Simulation summary

Crystal & Symmetry & Case & Functional & Size of cubic forces relative to harmonic forces in per cent for classical thermal motion & Percentage contribution of four-phonon processes to the scattering of heat-carrying phonons & Coherence contribution to lattice thermal conductivity in percent \\
\hline
caesium trivanadate (CsV3O8) & P21/m, No. 11 & T = 300 K & DFT-r2SCAN & 15 & 9 & 18 \\
Lu3AlO6 & Cmc21, No. 36 & T = 600 K & DFT-r2SCAN & 21 & 12 & 20 \\
trirutile-type nickel(II) antimonate & - & T = 600 K & r²SCAN+U & 18 & 6 & 4 \\
RuTa2O7F & Cmmm, No. 65 & T = 600 K & DFT-r2SCAN & 18 & 14 & 13 \\
Hg2CdTe2S & Cmc21, No. 36 & T = 300 K & r²SCAN+rVV10 & 26 & 41 & 21 \\
Sr2BiNiO6 & I4/m, No. 87 & T = 300 K & r²SCAN+U & 18 & 12 & 18 \\
Y2Te3 & C2/m & at 600 K & r²SCAN+rVV10 & 26 & 10 & 10 \\
GaCrWO6 & P42nm, No. 102 & T = 600 K & r²SCAN+U & 19 & 8 & 15 \\